First-principles data

| Compound | Symmetry | Case | Theory | Remark | Result |
|---|---|---|---|---|---|
| stannite-type CZTS | - | Nb incorporated on the Cu sublattice, substituted fraction x = 1/10 | r²SCAN | - | unit-cell edge length a 5.449 Å; unit cell dimension c 10.97 Å; average nearest-neighbor distance at the 4-coordinate dopant site 2.370 Å; relative change in volume per atom 2.767 % |
| tetragonal Ba2NiO4(0 0 1) slab | I4/mmm | slab thickness = 6.4 Å | LDA | doubtful: it includes the strain energy of another functional's geometry | γ_surf 0.42 J/m² |
| rhombohedral Pt3Au2(10-11) slab | R-3m | slab thickness = 9.7 Å | GGA-PBEsol | - | density of states within about 0.2 eV of the Fermi energy 1.163 states/eV per atom |
| orthorhombic YTiCu2Pd4 | Pmm2 | - | SevenNet-l3i5 (machine-learned potential) | doubtful: it relaxed to a cell whose proportions differ from the given one's by over 8% | isotropic shear modulus μ (Hill approximation) 20.48 GPa; VRH-averaged elastic modulus E 58.23 GPa; highest Gamma-point phonon wavenumber of the calculated cell 194.0 1/cm; ΔE_mix vs. Pmm2 YTiPd6 and Pmm2 YTiCu6 -66.12 meV/atom; VRH Poisson's ratio 0.422; aggregate compressional wave velocity VP 4.117 km/s |
| L10 CoPt | P4/mmm | Sn substituting for Pt, 1 in 16 | GGA-PBEsol | - | substitution energy E_sub 0.11 eV |
| tetragonal V5Al3(1 0 0) slab | I4/mmm | slab thickness = 5.5 Å | HSE | - | density of states within about 0.2 eV of the Fermi energy 0.624 states/eV per atom |
| monoclinic ordered Ga0.875Al0.125P0.875As0.125 | Cm | N incorporated on the P sublattice (site 1 of 7), substituted fraction x = 1/14 | r²SCAN | - | substitution energy E_sub 1.20 eV |
| Ca2Pd3AuSi4 | P-4m2 | neutral Pd-on-Ca antisite, 30-atom cell | GGA-PBEsol | - | average outward breathing displacement of the defect's nearest neighbours -0.015 Å; maximum host-atom displacement 0.097 Å |